DFT results

Within PBEsol+U+SOC, Ni substituting for B in Mg3BN3 (space group P4/mmm) (1 in 4) (remark: doubtful: the moment doesn't fit the electron count, so bands are partly filled on this k-mesh) is found to have a cell spin magnetic moment of 2.015 μ_B, a highest spin magnetic moment among all atomic sites of 1.294 μ_B and a maximum magnitude of the site-projected orbital moment of 0.027 μ_B.